Simulation summary

*Mo(HCl)(NH)Cl₃ → *Mo(NH)Cl₃ + *HCl on β-Mo₂N(001) (Mo/N-terminated); harmonic transition-state theory on optB88-vdW//rev-vdW-DF2 (remark: the same calculation in rev-vdW-DF2 missed its lab check on barriers; the program warned about an electronic state; only an estimate, as no saddle converged); lg(k_rev/s⁻¹) at 300 °C, site-normalised, unit coverages 8.6
W5Si3-type pentavanadium trisilicide; RPBE//rev-vdW-DF2 (remark: not checked against measurements); formation free energy at 200 °C including harmonic vibrational contributions -0.544 eV/atom; formation free energy at 300 °C including harmonic vibrational contributions -0.538 eV/atom; formation free energy at 400 °C including harmonic vibrational contributions -0.533 eV/atom
H-covered Ge(110), reaction SnH4(g) + H* → SnH3* + H2(g) (exchange with a surface group; the two bonds swap partners) at a surface Ge atom, 1.36 nm² supercell; transition-state theory on RPBE//r2SCAN+rVV10 (remark: not checked against measurements); log₁₀ of the rate of crossing the barrier from the gas, per free site, in s⁻¹, at p = 1 Torr and T = 300 °C -13.6; log₁₀ of the rate of crossing the barrier from the gas, per free site, in s⁻¹, at p = 1 Torr and T = 400 °C -11.0; log₁₀ of the rate of crossing the barrier from the gas, per free site, in s⁻¹, at p = 1 Torr and T = 500 °C -9.1
pristine Co(0001), reaction Hf(NMe2)4 → C8H23HfN4* + H* (by C-H scission; Hf(NMe2)4 = tetrakis(dimethylamido)hafnium) at a full inhibitor layer of aniline (bound by aniline → C6H6N* + ½ H2; 2.0 per nm²), surface cell area 1.47 nm²; r2SCAN+rVV10 (remark: an unconfirmed saddle; the inhibitors move aside, over an unknown barrier); reacting C–H bond distance at the saddle point 1.52 Å; reacting H–Co bond distance at the saddle point 1.89 Å; reacting C–Co bond distance at the saddle point 3.23 Å
P42/nmc tetragonal ZrO₂, Al on 6.25% of cation sites, compensating O vacancies on 1.56% of O sites, epitaxially strained to the (001) plane of the polar phase at -3% biaxial strain, in its own lowest-energy orientation, single Zr₃₀Al₂O₆₃ SQS; HSE06 on r2SCAN+rVV10 geometries (remark: not checked against measurements); calculated band gap (counting any defect levels) 5.35 eV
hydroxylated monoclinic HfO2(-111), with 2.3 terminal OH and 2.3 bridging OH per nm², after replacing 1.5 OH per nm² by Cl, 1.31 nm² cell; HSE06//r2SCAN+rVV10; vacuum level shift relative to the unmodified surface, referenced to the electrostatic potential deep in the slab 0.07 eV
SiF₃CH₃* decomposition to CH₃* + SiF₃* on an Ni-terminated δ-Ni₂Si(100) slab with axes labelled so that b < a < c; rev-vdW-DF2 (remark: this method missed its lab check); barrier height from the adsorbed reactant to the transition state 0.70 eV; ETS − E(gas-phase reactant) 0.27 eV
(001)-oriented Si₀.₂₅Ge₀.₇₅ (2×1 surface, H-capped apart from the active site), band of the umbrella of GeH3 bonded to Si (2 modes per cell) at the reacting site after the step Ge2H6(g) → GeH3* + GeH3* (at the two atoms of one dimer (bare Si and bare Si)), 2.5 nm² surface cell; r2SCAN+rVV10 (remark: the product may have lower forms); intensity-weighted mean harmonic frequency 771 cm^-1; harmonic wavenumber ν̃ of the deuterated analogue (D instead of H) 553 cm^-1
the reaction CH2NH2* → CHNH2* + H* on Si-terminated C49-TiSi2(021) (axes a < c < b); rev-vdW-DF2 (remark: this method missed its lab check); barrier height from the adsorbed reactant to the transition state 1.32 eV
SiO₂/Si₀.₇₅Ge₀.₂₅(001) stack with the Si₀.₇₅Ge₀.₂₅ coherently strained to silicon, added F atom (bonded to 1 Si at 1.59 Å; 5.9 Å into the amorphous SiO2 from the interface) at an O vacancy with added F (charge -1; 3.8 Å into the amorphous SiO2 from the interface) in a stack; HSE06 ΔSCF (remark: atoms' shifts narrowly missed their lab check; one small model of the interface; the alloy is an ordered stand-in); F 1s binding energy relative to the Si₀.₇₅Ge₀.₂₅ VBM, calibrated to one measured peak 686.11 eV
P + P system (two neutral atoms in free space), energies in the center-of-mass system, collision at zero impact parameter, lowest state found; scalar-relativistic PBE0 (remark: not checked against measurements); r_min(E = 1000 eV) 0.4168 Å; r_min(E = 3000 eV) 0.2511 Å
polar orthorhombic (Pca21) ZrO2 with Si on 6.25% of the cation sites and uncompensated vacancies on 1.56% of the O sites, stress-free, one quasi-random Zr30Si2O63 cell, uniform polarization reversal with oxygen crossing the cation planes, through Pbcm; LDA (remark: not checked against measurements); switching barrier Eb 143.1 meV per formula unit; ΔE between final and initial polarization states, E_final − E_initial, with dopants kept on their original sites 20.0 meV per formula unit; c-axis spontaneous polarization, half the polarization change on switching 75.4 μC/cm²
Cl at the Σ11 (113) symmetric tilt boundary about [11̄0] in fcc Cu, Cu-site substitution, solute areal density 1.18 nm⁻²; r2SCAN + Landauer transport (remark: this method missed its lab check on pure metals' clean boundaries; may not be converged); increase in resistance-area product over the clean boundary 0.171 fΩ m²; area-normalized resistance 0.236 fΩ m²; average probability of electron reflection 21.1 %; Landauer G/A 0.8946 ×10¹⁵ S/m²
gas-phase dissociative ionization e⁻ + Ru(CO)4(thf) → Ru(CO)3(thf)⁺ + CO + 2 e⁻, thf: tetrahydrofuran; B2GP-PLYP-D3(BJ)//ωB97X-D3(BJ) (remark: not checked against measurements); thermodynamic threshold energy at 0 K 8.06 eV
gas-phase dissociative ionization e⁻ + ZrMe(OMe) → Zr(OMe) + CH3⁺ + 2 e⁻; ωB97M-V//ωB97X-D3(BJ) (remark: not checked against measurements; a ground state's spin is unsure); thermodynamic threshold energy at 0 K 12.48 eV
reaction Al(dmap)Cl* → Al(dmap)* + Cl* on Al/Ni-terminated NiAl(110), dmap: 1-dimethylamino-2-propoxide; r2SCAN+rVV10//rev-vdW-DF2 (remark: this method puts whole depositions too far uphill); reaction energy E_rxn, non-interacting separate adsorbates 0.86 eV
rutile GeO2 (space group P42/mnm), interstitial Cr; r²SCAN; r_min(Cr–O), charge state q = +3 1.85 Å; r_min(Cr–O), charge state q = +2 1.86 Å
elementary step star-C4(ads) → CCC(ads) + C(ads) on the Si termination of NiSi₂(111), star-C4: three bare carbon atoms around a fourth; r2SCAN+rVV10//rev-vdW-DF2 (remark: not checked against measurements; the surface itself rearranges); reaction energy E_rxn, non-interacting separate adsorbates -0.50 eV
cubic Sc2O3 (space group Ia-3), vacancy of Sc next to interstitial H, in its lowest form at each charge; HSE06 (remark: the pair may not be bound; not checked against measurements); E_f(strained) − E_f(unstrained) for q = -4 at EF = E_VBM, hydrostatic ΔV/V0 = -1.5% 278 meV; E_f(strained) − E_f(unstrained) for q = -4 at EF = E_VBM, hydrostatic ΔV/V0 = +1.5% -288 meV; ΔEf at -2% biaxial strain in the (001) plane, lowest-energy defect orientation, q = -4, EF = E_VBM 107 meV; ΔEf at +2% biaxial strain in the (001) plane, lowest-energy defect orientation, q = -4, EF = E_VBM -833 meV; change in defect formation energy at -1% strain under uniaxial stress along [110] for charge state -4, most favorable orientation, Fermi level at the VBM -12 meV; change in defect formation energy at +1% strain under uniaxial stress along [110] for charge state -4, most favorable orientation, Fermi level at the VBM -184 meV
C₂H₅ adsorbed on the Al-terminated θ-CuAl₂(001) surface; rev-vdW-DF2; net atoms-in-molecules (AIM) charge of the adsorbate -0.72 e; adsorption-induced work function change at a coverage of one adsorbate per 1.46 nm² 0.04 eV; highest-frequency harmonic mode of the adsorbate 2966 cm^-1
a free-standing (100) film of 6 cation layers cut from rutile (P42/mnm) SnO2, 2×1 cell, with 1 NH3 taken up on each face per 30 Å² cell; r2SCAN+rVV10 (remark: not checked against measurements); surface energy σ (mean of both faces, relative to the crystal and free NH3 at 0 K) 0.70 J/m^2; energy above the bulk rutile polymorph (P42/mnm) plus free NH₃ at 0 K 221.8 meV per cation; E_ads per NH₃ on the clean slab (negative if exothermic) -1.859 eV
diamond cubic silicon (space group Fd3̄m, No. 227), rhodium interstitial defect (Rhᵢ), charge 0, spin 1/2, about C2v symmetry, nucleus: Si with 4 Si at 2.36 to 2.39 Å and 1 Rh at 2.73 Å, 2.73 Å from the atom with the most spin, mean of 4 alike; r2SCAN on HSE06 geometries (remark: sensitive to the k-mesh); atomic spin population (Voronoi partitioning) 0.017 electrons
abstraction SiH₂Cl₂(g) + CH₃(g) → SiH₂Cl(g) + CH₃Cl(g); CCSD(T)//ωB97X-D3(BJ); enthalpy of reaction at 298 K 115.1 kJ/mol
Pt₅ZnP (space group P4/mmm, No. 123), cell and coordinates from the r²SCAN meta-GGA; HSE06 + Boltzmann transport with a constant relaxation time (remark: the same calculation in r2SCAN missed its lab check on Hall coefficients for a constant mean free path); normal Hall coefficient at 295 K (low field along a, negative for n-type conduction) 3.96 ×10⁻¹⁰ m³/C; ordinary Hall coefficient R0 in the low-field limit (T = 295 K, H ∥ c, negative for electrons) 1.62 ×10⁻¹⁰ m³/C; directionally averaged low-field Hall coefficient R0 at T = 295 K 3.18 ×10⁻¹⁰ m³/C
Ru(EtCp)2 adsorbed on amorphous InGaZnO4 with 6.9 OH per nm², molecular adsorbate, areal density 0.86 nm⁻²; HSE06-D3//r2SCAN+rVV10 (remark: not checked against measurements; one small patch, and a learned potential made the glass; the surface is metastable, as it has a lower form); E_slab+ads − E_slab − E_ads,free -1.38 eV
clean RuAl(110), C atom (in C2H5Zn; bonded to 3 H and C) of reacted ZnEt2 (split into C2H5Zn (on Ru) and C2H5 (on Ru)), areal coverage of 1.00 per square nanometer; r2SCAN on r2SCAN+rVV10 geometries (remark: other products may be lower); ground-state partial charge on C from Bader analysis 0.06 e
gas-phase reaction AlH2(MeCp) → AlH(MeCp) + H; RPBE//PBE0-D3(BJ) (remark: not checked against measurements); reaction enthalpy at 298 K 304.4 kJ/mol
gas-phase formation of Cl⁻ and SiCl₂(NH₃) from the loosely held adduct SiCl₃(NH₃)⁻; ωB97M-V//ωB97X-D3(BJ) (remark: not checked against measurements); energy of dissociation at 0 K 1.56 eV
amorphous phase of In-Ga-Zn-O with 1:1:2 cation stoichiometry, O atom (neighbours Zn at 1.87 Å (which has 3 O), Zn at 1.97 Å (4 O), In at 2.05 Å (6 O); 4.19 Å from the defect) at an O vacancy holding one H (charge 0; as H on metal; the missing O was bonded to 1 Ga and 2 Zn; nearest metals Ga at 1.8 Å, Zn at 2.1 Å, Zn at 2.7 Å, Zn at 2.8 Å and Zn at 3.7 Å); r²SCAN (remark: not checked against measurements; a learned potential made the glass; it may ionize in a larger cell; this form is never the stable one in HSE06); isotropic component of the ¹⁷O hyperfine tensor -58.1 MHz; principal ¹⁷O HFCC (smallest in magnitude) -46.9 MHz; intermediate-magnitude ¹⁷O A-tensor principal component -47.5 MHz; ¹⁷O hyperfine principal value (largest in magnitude) -79.8 MHz
amorphous-phase SiO₂, one Cl2 molecule, one amorphous cell, at its Si8O8 ring bottleneck, nearest atom 2.08 Å from the center in the gas-free matrix, minimum penetrant–matrix distance Cl–O 2.78 Å; r2SCAN+rVV10 (remark: a learned potential made the glass); length of the diffusive jump over the energy barrier 3.4 Å; maximum displacement of any glass atom between the initial and final states of the hop 0.7 Å; Em of that single hop from its higher-energy site (coarser settings) 0.10 eV; Em of that single hop from its lower-energy site (coarser settings) 1.18 eV
bare Ru(0001) surface, N atom (in C6H6N; bonded to H and C, and to Ru of the surface) of the adsorbed product of the step aniline → NHPh* + H* (aniline dissociates at a bond to H), areal coverage of 0.99 per square nanometer; PBEsol ΔSCF on r2SCAN+rVV10 geometries (remark: not checked against measurements; the product may have lower forms); core-level N 1s binding-energy shift (relative to N bonded to 2 H and C in gaseous aniline, after adding the adsorbate-free surface's work function) -2.57 eV
the reaction Rh(C2H5)(PF3)2* → Rh(PF3)2* + C2H5* on Al/Rh-terminated RhAl(110); RPBE//rev-vdW-DF2; barrier height from the adsorbed reactant to the transition state 0.42 eV